Simulation summary

Crystal, Symmetry, Case, Functional, Remark, Result
Ni3Al, Pm-3m, "P migration by the interstitial mechanism, on the way P takes a site of Ni and pushes that atom out, at the highest saddle for diffusion in three dimensions, P next to 5 Ni and 2 Al, host Ni displaced off the lattice sites", r²SCAN, "run without spin, though r2SCAN would give the crystal moments; rough, from a coarse k-mesh", defect relaxation volume 19.4 Å³
pristine Si(001)(2×1), -, "band of the symmetric Ge-H stretch of GeH2 bonded to two Ge (one mode per cell) at the reacting site after the step Ge2H6(g) → Ge2H5* + H* (at neighbouring atoms of two dimers in one row (bare Si and bare Ge)), 2.4 nm² cell", r2SCAN+rVV10, the product may have lower forms, ⟨d⟩ of the stretching bonds 1.529 angstrom; Cartesian IFC between the bonded atoms in the bond direction 16.0 eV/Å²
α-cristobalite SiO₂(101) surface with 4.9 single silanol groups per nm², -, "band of the bend of OH bonded to Si (mixed with the Si-O stretch of OH bonded to Si; the higher in wavenumber of 2 such; 2 modes per cell) at the reacting site after the step Hf-O-H* + HfCl4 → Hf-O-HfCl3* + HCl (earlier: HfCl4 binds at O-H and loses Cl as HCl, then H2O replaces the grafted group's Cl with OH, releasing HCl (three times)), 1.6 nm² cell", r2SCAN+rVV10, the product may have lower forms, relative weight of the specified vibration in the band 48 %
a-GaZnO (Ga:Zn = 1:5), -, "O atom (bonded to 1 Ga and 2 Zn; 3.54 Å from the defect) at an O vacancy (charge 0; the missing O was bonded to 4 Zn; nearest metals Zn at 1.6 Å, Zn at 1.7 Å, Zn at 1.9 Å, Zn at 2.4 Å and Zn at 3.1 Å)", r²SCAN, not checked against measurements; a learned potential made the glass; with the core hole its sign may differ, initial-state O 1s binding energy relative to the average for oxygen in the defect-free film -0.45 eV; initial-state ΔBE(O 1s) vs. the same atom without the defect -0.10 eV
clean Rh(111) surface after uptake of 16.1 Cl atoms/nm², -, 0.75 nm² cell, r2SCAN+rVV10, "a rebuilt layer, which a real surface needn't reach; r2SCAN+rVV10's magnetism here may be an artefact", "mean net atomic charge (Bader) of added Cl with 2 Rh neighbours -0.33 e; d_Cl-Rh (avg.), added Cl bound to 2 Rh 2.339 angstrom"
BaF₂ bulk, Fm-3m, etch reaction BaF2(s) + 2 HI(g) → BaI2(g) + 2 HF(g), RPBE//r2SCAN+rVV10, only r2SCAN+rVV10 has a lab check's verdict, overall reaction energy per atom removed 2.28 eV
a-InZnO (In:Zn = 1:1), -, "In atom (bonded to 6 O; 3.72 Å from the defect) at an O vacancy (charge 0; the missing O was bonded to 2 In and 2 Zn; nearest metals In at 1.7 Å, In at 2.0 Å, Zn at 2.1 Å, Zn at 2.5 Å and In at 3.6 Å)", HSE06 on r2SCAN geometries, "such values missed their lab check, which had only other elements; a learned potential made the glass", ¹¹⁵In C_Q 171 MHz
Al₂O₃/Si(001), -, O atom (bonded to 1 Si at 1.67 Å and 1 Al at 1.85 Å with an angle of 134°; 3.7 Å from the defect's centre; 0.2 Å into the amorphous Al2O3 from the interface) at interstitial H (charge -1; 0.9 Å into the Si from the interface) in a stack, r2SCAN ΔSCF on HSE06 geometries, atoms' shifts narrowly missed their lab check; one small model of the interface, O 1s chemical shift from the average binding energy in the bulk-like region of the amorphous Al₂O₃ in the absence of the defect -0.85 eV
OsAl, Pm-3m, -, r²SCAN, not checked against measurements, "area-normalised bulk conductance in the ballistic limit ([100] direction, 300 K) 1.26 ×10¹⁵ S/m²"
reaction H₂* + Br* → HBr* + H* on Mo(321) precovered with 7.2 Br per nm², -, 1.11 nm² cell, rev-vdW-DF2, "this method missed its lab check on clean surfaces' barriers; the barrier may be too high, as the path starts above the reactants' lowest state; the layer rearranges into a higher form than its reference, and a lower one may exist; only an estimate, as no saddle converged", "ETS − EIS, with the reactants adsorbed separately as the initial state 2.55 eV; reverse activation barrier from the separately adsorbed products 1.72 eV"
"monolayer of MoS2, then modified (S replaced by 2 O: 2.9 per nm²)", -, "recoil ejection of MoO from the surface, kick along the outward normal to the group MoO as a whole, which has 1 Mo-S and 3 Mo-O bonds to the surface and whose Mo lies 1.53 Å below the highest atom, 1.40 nm² cell at 0 K, one trajectory after a recoil of 9.188 eV, the departing fragment being the kicked atoms with any ligands that hung on them, less any that have broken away", r2SCAN molecular dynamics, -, rise of the leaving fragment at t = 14.53 fs 0.56 angstrom; rise of the leaving fragment at t = 29.45 fs 1.06 angstrom; rise of the leaving fragment at t = 46.9 fs 1.55 angstrom; rise of the leaving fragment at t = 67.9 fs 2.05 angstrom; rise of the leaving fragment at t = 91.9 fs 2.55 angstrom; rise of the leaving fragment at t = 118.9 fs 3.05 angstrom
bare MgO(100) surface, -, "reaction MgCl2(en)* + 2 H* (on O) → Mg vacancy holding 2 H + MgCl2(en)(g) (en = ethylenediamine) at a top Mg atom (originally bonded to 5 O), 1.41 nm² cell", r2SCAN+rVV10, not checked against measurements; a state may be metastable, E_des(etch product) 2.71 eV
interstitial Si near the interface of Si4O5N2 on Si(001), -, "1.6 Å into the Si from interface 1, bonded to 1 N + 1 O + 1 Si at charge +2, bonded to 2 Si at charge -1", HSE, one site in one model; a metastable level; the defect moves or rebonds away from this site; its depth differs with its charge; this method missed its lab check; includes rebonding, "E − Ev of Si for the vertical +2 → +1 transition 0.81 eV; E(q = +1, geometry of q = +2) − E(q = +1, relaxed geometry) 0.23 eV; mass-weighted displacement ΔQ between charge states +2 and +1 15.3 amu^½ Å"
gas-phase ligand exchange Ru(acac)3 + BH3 → RuH(acac)2 + BH2OC(CH3)(CHC(CH3)(O)), -, acac: acetylacetonate, PBE0-D3(BJ)//ωB97X-D3(BJ), not checked against measurements, "ΔH≠ at T = 298 K, doublet spin surface, step 2 of 2, relative to separated reactants -34.8 kJ mol⁻¹"
reaction RuCp2(g) + 17/7 Al(CH3)3(g) → RuAl(s) + 10/7 Al(CH3)2Cp(g) + CpH(g) + 1/2 H2(g) + 16/7 CH4(g), -, -, ωB97M(2) with measured sublimation enthalpies and rev-vdW-DF2's formation energy of the solid, the same calculation in ωB97M-V missed its lab check, ΔH_rxn(298 K) -1.03 eV
BN, F-43m, Au-on-B substitution, DD-RSH-CAM, "spin-orbit coupling matters here, and is left out; less sure for a partly filled d or f shell", E(+/0) - E_VBM 2.10 eV; E_CBM - E(+/0) 4.44 eV; E(0/−) - E_VBM 3.13 eV; E_CBM - E(0/−) 3.41 eV
the aqueous cleavage of the Si-O bond of Si(OSiH3)F2-OSiH3 (a cluster model of SiO2) by F⁻, -, "no further explicit waters, etchant at 1 mol/L, associative path", r2SCAN-D4/SMD//B3LYP-D4, "this method missed its lab check; the change with temperature is unreliable; rough, as its top isn't a saddle; with so few waters the barrier may be far off", common logarithm of the transition-state theory (TST) rate per bond per second in 1 molar etchant at 80 °C -4.5
transition state of the gas-phase protolysis Ni(CH2CHCH2)Cp + CH3CH(CH3)OH → Ni(CH3CH(CH3)O)Cp + CH3CHCH2, -, triplet path, ωB97X-D3(BJ), -, length of the breaking Ni–C bond 2.18 angstrom; Mayer bond order of the breaking Ni–C bond 0.74; length of the breaking H–O bond 1.22 angstrom; Mayer bond order of the breaking H–O bond 0.41; length of the forming Ni–O bond 1.92 angstrom; Ni–O Mayer bond order (forming bond) 0.51
ZrC, Fm-3m, Ge-on-C substitution, r²SCAN, -, net Bader charge of germanium -1.32 e; Ge magnetic moment 0 μB; defect relaxation volume 13.2 Å³; nearest Ge–Zr separation 2.52 angstrom
HfZrO₄, Pc, "Al-W pair (Al_Hf–W_Hf), polar orthorhombic phase, Hf and Zr in alternate (001) planes, charge +1, atom: W with 7 O at 1.84 to 2.24 Å, part of the defect", r²SCAN, -, net Bader charge on W in the ground state 3.06 e
a single Cl adatom on bare InAs(110), -, -, rev-vdW-DF2, the same calculation in r2SCAN+rVV10 missed its lab check on barriers, adatom migration barrier for hopping in the most favourable direction 0.282 eV; second-lowest directional hopping barrier for surface diffusion 0.933 eV
"chlorinated rutile TiO2(110), with 2.6 terminal Cl and 2.6 bridging Cl per nm²", -, "O atom (bonded to Ru, and to Ti of the surface; one of 2 alike) of intact adsorbed RuO4, coverage 0.87 per nm²", r2SCAN ΔSCF on r2SCAN+rVV10 geometries, "its lab check passed, but had no case like this", "O 1s CLS in the initial-state approximation, relative to the substrate peak 2.14 eV"
wurtzite AlN, P63mc, "W on Al's site, charge -1, spin 2, about Cs symmetry, nucleus: N with 3 Al at 1.84 to 1.85 Å and 1 W at 2.03 Å, 2.03 Å from the atom with the most spin", r2SCAN on HSE06 geometries, sensitive to the k-mesh, quadrupolar coupling constant CQ for nitrogen-14 0.67 MHz; Voronoi atomic spin population ρ 0.176 electrons
cubic diamond (C), -, "substitutional Se atom, charge -1, spin 1/2, about Cs symmetry, nucleus: C with 4 C at 1.51 to 1.55 Å, 3.78 Å from the atom with the most spin, mean of 2 alike", DD-PBE0 on HSE06 geometries, this charge is never the stable one; probably depends on the cell's size, ¹³C isotropic hyperfine parameter a_iso 26.0 MHz; ¹³C anisotropic hyperfine parameter b (A∥ = a + 2b) 1.00 MHz; Voronoi atomic spin population ρ 0.012 electrons
the gas-phase ion-pair formation e⁻ + Cr(CO)4(PMe3) → Cr(CO)4⁻ + PMe3⁺ + e⁻, -, -, r2SCAN-D4//ωB97X-D3(BJ), not checked against measurements, thermodynamic threshold energy at 0 K 7.54 eV
thermal atomic layer deposition of MoSi₂ on the Si-terminated (10-11) surface of hexagonal MoSi₂ using Mo(PF₃)₆ followed by SiH₃Cl, -, "doses: 10 Pa for 2 s then 100 Pa for 10 s, with 5 s purges", a mean-field microkinetic model on r2SCAN+rVV10//rev-vdW-DF2 (worse than guessing on published processes), "this model missed its lab check; no growth of MoSi2; that may be false, as this functional puts deposition too far uphill", net areal density of Mo atoms added per cycle at 400 °C 0.00 atoms/nm²; net areal density of Si atoms added per cycle at 400 °C 0.00 atoms/nm²
the reaction SiH2Cl2* → SiHCl2* + H* on Ni/Si-terminated NiSi(111) precovered with 1.7 CH2CHCH2 per nm², -, 1.16 nm² cell, r2SCAN+rVV10//rev-vdW-DF2, not checked against measurements, reaction energy with each species adsorbed separately -1.48 eV
interstitial hydrogen near the 4H-SiC(1-100)/SiO₂ interface, -, "5.6 Å into the amorphous SiO2 from interface 2, bonded to 1 O at charge +1, bonded to 1 O at charge -1", TASK, "one site in one model; includes a wider rearrangement of the stack; its rebonding leaves an atom further out short of a bond; involves a charge that breaks a bond of the interface's own; the H stays a proton, with its electrons on the stack's own atoms; not converged with the cell's size; its depth differs with its charge; the same calculation in HSE06 missed its lab check", +1/-1 trap level above the valence band edge of 4H-SiC 0.55 eV
SiO₂/Si₀.₇₅Ge₀.₂₅(001) strained to Si, -, "Si dangling bond (backed by two Si and one Ge, a model of the Pb1 centre) near the interface, 1.0 Å into the Si0.75Ge0.25 from interface 1, total charge 0, reaction: Si-H + HCl → Si-Cl + H2", RPBE, one path at one site in one model; not checked against measurements, "Ea,fwd 1.05 eV; back-reaction barrier, Eb,rev 0.79 eV; ΔE = E_final − E_initial 0.26 eV"
"amorphous multicomponent oxide with In, Ga and Zn cations in a mole ratio of 10:1:1", -, "O atom (neighbours Zn at 1.99 Å (which has 4 O), In at 2.10 Å (6 O), In at 2.11 Å (6 O), In at 2.21 Å (4 O); 2.76 Å from the defect) at an O vacancy holding one H (charge -1; as H on metal; the missing O was bonded to 4 In; nearest metals In at 2.0 Å, In at 2.0 Å, In at 2.5 Å, In at 2.5 Å and Zn at 3.4 Å)", r2SCAN ΔSCF, "not checked against measurements; a learned potential made the glass; it may ionize in a larger cell; metals trap two of the electrons, and in HSE06 such forms are almost never as stable as charge +1; without the cell's charged background, about 0.2 eV higher per unit of positive charge", O 1s core-level binding energy shift relative to the O average in the defect-free film -0.07 eV
initially adsorbate-free Cu(111) slab with F added at an areal density of 6.1 nm⁻², -, "recoil ejection of Cu from the surface, kick along the outward normal to the Cu atom, which has 9 Cu-Cu and 1 Cu-F bonds to the surface and lies 1.44 Å below the highest atom, 0.66 nm² cell at 0 K", r2SCAN molecular dynamics, not checked against measurements, "estimated residual outward kinetic energy of Cu after escape, for a recoil energy of 6.055 eV 0.42 eV; estimated residual outward kinetic energy of Cu after escape, for a recoil energy of 6.618 eV 0.95 eV"
zinc blende ZnSe, F-43m, "As-on-Se substitution, charge -1, no free-carrier scattering", HSE06 (partly with r2SCAN force constants) + T-matrix and Boltzmann transport, the same calculation in r2SCAN missed its lab check on dopants that give free carriers; the defect's scattering is probably a little low; the change in the bonds probably reaches beyond the atoms calculated, critical defect concentration for a 10% drop in κL at 300 K 1.9e+20 cm^-3